DFT results

Crystal, Space group, Case, Theory, Remark, Result
Si, #227, "interstitial beryllium atom at the Frank partial dislocation bounding an extrinsic stacking fault, Burgers vector 1/3⟨111⟩, line along ⟨110⟩, fault plane (111), core structure: 5/7 ring, with every atom fourfold, one defect per 15.4 Å of line", HSE06 on r2SCAN geometries, the same calculation in r2SCAN missed its lab check, binding energy to the dislocation (positive = attractive) at a Fermi level 0.19 eV above the VBM 0.90 eV; binding energy to the dislocation (positive = attractive) at a Fermi level 0.8 eV above the VBM 1.46 eV
SiC, P63mc, "interstitial He at the Si core of the basal 90° Shockley partial, 4H polytype, Burgers vector 1/3⟨1-100⟩, line along ⟨11-20⟩, glide plane (0001), core structure: glide set, with the single-period reconstruction, one defect per 12.3 Å of line", HSE06 on r2SCAN geometries, "the same calculation in r2SCAN missed its lab check in Si; the clean core has a lower form, which was corrected for", binding energy to the dislocation in charge state 0 (positive = attractive) 0.59 eV